1. AlCu [P63/mmc]: r2SCAN compression modulus 127 GPa
2. Cu3Al2GaO6 [C2/m, No. 12]: PBEsol compression modulus 177 GPa
3. AlB2-type HfB2 [P6/mmm]: PBEsol compression modulus 266 GPa [experiment: bulk modulus = 210 GPa (298 K, derived from measured Young's and shear moduli; common value for TiB2, ZrB2 and HfB2)]
4. InB3P4 [P-43m]: PET-OMAD-S (machine-learned potential) compression modulus 125 GPa
5. tetragonal SiS2 [I-42d, No. 122], -3% (001) biaxial strain: PBEsol compression modulus 30 GPa
6. InN, +3% (0001) biaxial strain: PBEsol compression modulus 113 GPa [experiment: unstrained InN (wurtzite, P63mc): bulk modulus = 140 GPa (300 K, adiabatic, derived from measured elastic constants)]
7. strontiofluorite (SrF2): PBEsol compression modulus 73 GPa [experiment: bulk modulus = 69.1 GPa (isothermal, piston-cylinder compression)]
8. WRe [Pm-3m, No. 221]: PBEsol compression modulus 358 GPa